exit-channel complex of the gas-phase RuOF4 + AlCl3 → RuOClF3 + AlCl2F ligand exchange, 2S+1 = 1 | ωB97X-D3(BJ) | Al–F distance (bond formed in the reaction): 1.76 Å | bond order (Mayer) of the Al–F bond formed on going from reactants to products: 0.69